Computed values

| Compound | System | Theory | Remark | Result |
|---|---|---|---|---|
| 12-cation-layer free-standing (110) slab of NaCl-type GaN (Fm-3m) | bare | LDA on r²SCAN+rVV10 geometries | not checked against measurements; the film's outer layers changed phase; it may have no barrier to the lower form; only metastable | excess energy per surface area (mean of both faces, relative to the crystal) 1.462 J/m² |
| polar o-phase (Pca21) Hf0.5Zr0.5O2 (001) film with 8 layers of metal ions and vacuum on both sides | polar axis c, Hf and Zr in alternate planes, in-plane lattice relaxed, with areas as cut, bare, faces named by its polarization as cut | LDA on r²SCAN+rVV10 geometries | not checked against measurements; the film left that phase as it relaxed, and what it became depends on the search | excess energy per surface area (mean of both faces, relative to the crystal) 1.565 J/m²; energy relative to the bulk monoclinic (P21/c) phase 366.7 meV per cation |